DFT results

r²SCAN gives a dilute Mg solute in HfTaC2 in R-3m a heat of solution of magnesium on the hafnium sublattice of 0.39 eV, a heat of solution of magnesium on the hafnium sublattice at the solubility limit of 0.39 eV and a volume change per Mg atom substituting for Hf of -1.3 Å^3.